First-principles data

r²SCAN gives orthorhombic Au2 Pb1 Sr2 in Cmmm an electric field gradient V_zz at Au of 30.2 ×10²¹ V/m² and an asymmetry parameter η of the Au EFG tensor of 0.22.

r²SCAN gives tetragonal Ga2 Ir1 Sc2 in P4/mbm an electric field gradient V_zz at Ir of 38.7 ×10²¹ V/m² and an asymmetry parameter η of the Ir EFG tensor of 0.00.